Simulation summary

| Compound | Space group | Method | Voigt–Reuss–Hill shear modulus [GPa] | VRH-averaged elastic modulus E [GPa] | ν (Hill average) |
|---|---|---|---|---|---|
| Sc2Si4O11 | P-1 | MACE-MPA-0+D3(BJ) (machine-learned potential) | 33.06 | 86.62 | 0.310 |